Computed values

Compound & Symmetry & Method & Result \\
\hline
Mg14CrVO16 & P4/mmm & r2SCAN+U & density of states effective mass for electrons 5.4 m0; effective DOS N$_{c}$ (T = 300 K) 3.2e+20 cm^-3; energy distance to the next-lowest conduction band with the same spin orientation 0.63 eV; effective hole mass 38 m0; effective hole mass for density of states calculations 13 m0; effective density of states in the valence band at 300 K 1.1e+21 cm^-3 \\
orthorhombic Li$_{2}$SiSeS$_{2}$ & Cmc2$_{1}$ & r2SCAN meta-GGA & density of states effective mass for electrons 1.7 m0; effective DOS N$_{c}$ (T = 300 K) 5.5e+19 cm^-3; energy separation to the next conduction band 0.22 eV; effective hole mass 2.1 m0; effective hole mass for density of states calculations 5.9 m0; effective density of states in the valence band at 300 K 3.6e+20 cm^-3 \\